DFT results

Task: estimate the hybrid DFT (HSE06) result for a (110)-oriented surface of SrSc₄Ni₅ (P4/mmm, no. 123) (t_film = 6.8 Å).
Answer: calculated band gap 0.00 eV

Q: What does DFT (r2SCAN) give for a neutral missing Zn atom (site 2 of 3) in ordered Mg₀.₃₇₅Cd₀.₂₅Zn₀.₃₇₅O (P3m1, no. 156) (48-atom cell, μi = μi(pure element))?
A: The defect formation energy is 6.08 eV.

Task: estimate the hybrid DFT (HSE06) result for ordered In₀.₈₇₅Ga₀.₁₂₅As₀.₈₇₅Sb₀.₁₂₅ (Cm, no. 8).
Answer: calculated widest gap near the Fermi level 0.359 eV and calculated gap between filled and empty levels 0.359 eV

Q: What does DFT (r2SCAN) give for a neutral Si self-interstitial in IrPtSi (F4̄3m, no. 216) (cell size N_atoms = 48)?
A: The density of states within about 0.4 eV of the Fermi level is 0.229 states/eV per atom.

Task: estimate the r2SCAN+rVV10 result for CoRh7Al8 (I4/mmm) (close pair).
Answer: density of states within about 0.4 eV of the Fermi level 0.316 states/eV per atom and interaction energy of the pair (negative for attraction) -0.045 eV

Q: What does PBEsol+D3 give for a neutral Se vacancy (site 2 of 2) in KBiSe2 (R3m) (28-atom cell, from the pure elements) (remark: doubtful: it includes the strain energy of another functional's geometry)?
A: The defect formation energy is 2.46 eV.

Task: estimate the DFT (r2SCAN) result for ScHfAu₄ (C2/m, no. 12).
Answer: lattice constant a 9.407 Å, lattice constant b 3.551 Å, lattice constant c 7.103 Å, density 15.29 g/cm³, mean distance to the nearest neighbour 2.882 Å and β of the conventional cell 112.2 °

Q: What does DFT (r2SCAN) give for CaYAsS (R3m, no. 160)?
A: The volume is 24.3 Å³ per atom.

Q: What does hybrid DFT (HSE06) give for CsKS (P4/nmm)?
A: The volume is 36.4 Å³ per atom.

Q: What does HISS give for a neutral missing P atom in a sheet of CaPS₃ (cell size N_atoms = 40)?
A: The calculated gap between filled and empty levels is 1.730 eV, the net spin moment of the cell is 1 μB and the largest spin moment on one atom is 0.200 μB.

Task: estimate the DFT (r2SCAN) result for a neutral Te antisite on the Se site (site 2 of 3) in Cd₆Se₅Te (Pmm2, no. 25) (cell size N_atoms = 24).
Answer: mean outward shift of the defect site's first shell of neighbours 0.129 Å and largest shift of a host atom 0.137 Å

Task: estimate the DFT (PBEsol) result for Ti6PdAu (Pm-3).
Answer: density of states within about 0.4 eV of the Fermi level 1.201 states/eV per atom

Task: estimate the hybrid DFT (HSE06) result for ordered Cd₀.₅Zn₀.₅Se₀.₇₅Te₀.₂₅ (Pm, no. 6).
Answer: calculated widest gap near the Fermi level 1.321 eV and calculated gap between filled and empty levels 1.321 eV

Q: What does DFT (PBEsol) give for a (100)-oriented surface of AuCu₂In₄ (C2/m, no. 12) (t_film = 3.6 Å)?
A: The density of states within about 0.2 eV of the Fermi level is 0.540 states/eV per atom.

Q: What does DFT (r2SCAN) give for a slab model of the (110) surface of AuBi (thickness ~10 Å, Ag replacing the outermost Au atoms)?
A: The work function is 4.37 eV.

Q: What does r2SCAN+SOC give for a neutral Ca interstitial in Ca6As3O2 (I4/mmm) (33-atom cell, from the pure elements) (remark: doubtful: it includes the strain energy of another functional's geometry)?
A: The defect formation energy is -1.68 eV.